TiAl on InP(110) was studied in DFT-r2SCAN, where its interface energy E_int equals -0.07 J/m^2.